First-principles data

When a (11-20)-oriented SrNi2Al9 surface [P6/mmm] (terminated by 2 Al over SrNi2Al3) is calculated with DFT-r2SCAN, the electron work function is 3.79 eV.
Experimentally, SiC (hexagonal (listed as wurtzite), P63mc) has a work function of 4.4 eV. When a (10-11)-oriented 14H-silicon carbide surface (terminated by Si (out of Si2C2) over SiC (out of Si3C3), C (out of SiC), Si (out of SiC), Si2C2 (out of Si3C3) and Si2C2) is calculated with DFT-r2SCAN, the electron work function is 4.81 eV.